Formula, Space group, System, Functional, Computed bandgap [eV], experiment
KLiO, Cmce, -, GW (G0W0 from PBEsol), 4.6, -
AgGaSTe, I2_12_12_1, fixed AgInSTe cell, r²SCAN, 0.6, -
platinum diselenide, R-3m, P = 2 GPa, rev-vdW-DF2, 0.0, "PtSe2 (1T, P-3m1): band gap 0.62 eV (film, bilayer, scanning tunneling spectroscopy)"
ordered BaSe0.25Te0.75, Cmmm, -, GGA-PBEsol, 1.5, -
lithium hydrogen selenide, Cc, -, optB88-vdW, 2.6, -
CdZrCu4, F-43m, -, HSE06, 0.0, -
Ni5Al, Cmmm, -, HSE06, 0.0, -
ScGaAlN3, P6_3mc, -, BLYP, 3.2, -
cadmium cyanamide, R-3m, biaxially strained by -1% in the (0001) plane, MN12-SX, 3.4, -
SnCd2Hg2Se5, I-4m2, -, HSE06, 0.5, -
BAl3N3P, Amm2, -, PBEsol+D3(BJ), 0.7, -
B3As2Sb, I-4m2, +4.5% shear strain between [001] and [110], PBEsol+D3, 0.7, -
AgCuIn2S2Te2, C2, -, HSE06, 1.0, -
Ca2Ni3P4, P-4m2, -, OFR2, 0.0, -
ordered CaS0.5Se0.5, P4/mmm, fixed Sr2SSe cell, B3PW91, 3.9, -
GaBrI2, C2/m, -, HISS+SOC, 3.8, -
TiSi2C3, P3m1, -, GW (G0W0 from PBEsol), 1.8, -
BaY2ZnSe5, I4/mcm, on the lattice of BaLa2ZnSe5, HISS, 1.9, -
InAlSb2, P-4m2, at 2 GPa, M06-SX, 1.5, -
LiSc2TaO6, R3, biaxially strained by +1.5% in the (0001) plane, AM05, 4.2, -
PbAsO2I, Cmcm, -, evGW0@r2SCAN, 3.0, -
Ag2ZnSnS4, I-42m, -, HSE06, 1.4, -
AlB2N3, Imm2, P = 4 GPa, BEEF-vdW, 3.4, -
Mg4Au4Al3Ga, P-43m, -, r²SCAN, 0.0, -